DFT results

HSE06 gives rhombohedral CaMn2SnO6 (calcium manganese tin oxide) (R3) a unit cell dimension a of 5.257 Å and a cell length c of 14.57 Å.
TM predicts that monoclinic Ru4NiSi5 (ruthenium nickel silicide) (C2/m) has a D(E) averaged from about 0.2 eV below to about 0.2 eV above E_F of 0.531 states/eV per atom.
r2SCAN predicts that monoclinic PdAu4In intermetallic (C2/m) has a unit cell dimension a of 9.431 Å, a cell length b of 4.156 Å, a cell length c of 5.757 Å, a D_calc of 15.93 g/cc, a mean nearest-neighbour distance of 2.847 Å and a lattice angle β of the conventional cell of 111.2 deg.
r2SCAN gives a (11-20) slab of rhombohedral LaCrAs2 (lanthanum chromium arsenide) (R-3m) (slab thickness = 4.0 Å) a workfunction of 3.60 eV.
PET-OMat-S (machine-learned potential) gives a (10-10) slab of rhombohedral LaAgAl4Ge2 (lanthanum silver aluminum germanide) (R-3m) (slab thickness = 4.9 Å) a surface energy of 0.89 J m-2.
LDA predicts that a neutral Br-on-Te antisite in CoTeBr (Pmmn) (24-atom cell, from the pure elements) (remark: doubtful: it includes the strain energy of another functional's geometry) has an E_f of -0.28 eV.
mBEEF gives CaLa2Ag6 (P6/mmm) a calculated E_gap of 0.00 eV.
PBEsol gives Sn substituting for Nb (6-fold site) in tetragonal Nb3B2 (niobium boride) (P4/mbm) (substituted fraction x = 1/18) a ΔE_sub of 3.93 eV.